First-principles data

Calculations on a S interstitial defect in PtAl₂ (Fm3̄m, cubic) (kick-out configuration with S on the Pt site, in equilibrium with 1 bar S₂, provided no compound precipitates) with RPBE on rescaled r2SCAN geometries (remark: not checked against measurements; the lowest interstitial has a host atom off its site, which may take a high barrier to reach; in the undisturbed crystal it would dissolve less, bind to vacancies much more strongly and perhaps move faster; beyond the dilute limit, so only a formal value) yield a base-10 logarithm of the solid solubility of sulfur at 100 °C in atoms per matrix atom of 0.3 and a base-10 logarithm of the solid solubility of sulfur at 400 °C in atoms per matrix atom of -1.6. With r2SCAN+rVV10 on rescaled r2SCAN geometries, we obtain for the S–vacancy complex in W (Pm3̄n, cubic) (energetically preferred inequivalent W site, equilibrium vacancies, partial pressure of S₂ 1 bar, compound formation excluded) (remark: not checked against measurements) a base-10 logarithm of the solid solubility of sulfur at 100 °C in atoms per matrix atom of -23.1, a base-10 logarithm of the solid solubility of sulfur at 400 °C in atoms per matrix atom of -14.7 and a base-10 logarithm of the solid solubility of sulfur at 800 °C in atoms per matrix atom of -10.7.